rev-vdW-DF2 gives PF3 surface species on a Ni2Al3(10-11) slab with aluminum termination (remark: an adsorbate has partly split; some starts fell apart, so it may be short-lived) a ΔE_ZPE,ads of -0.02 eV, an adsorbate net charge from Bader charge analysis of -1.79 e, a ΔΦ_ads at an area of 1.21 nm² per adsorbate of 0.50 eV and a highest adsorbate normal-mode frequency (harmonic approximation) of 736 cm-1.